monoclinic NiVAsO₆ (Cc, monoclinic) was studied in BLYP+U, where its net magnetic moment equals 0.2 μB/atom.
LaCeO3 (P3m1) (+0.8% biaxial strain in the (0001) plane) was studied in PBEsol+D3(BJ), where its net magnetic moment equals 0.2 μB/atom.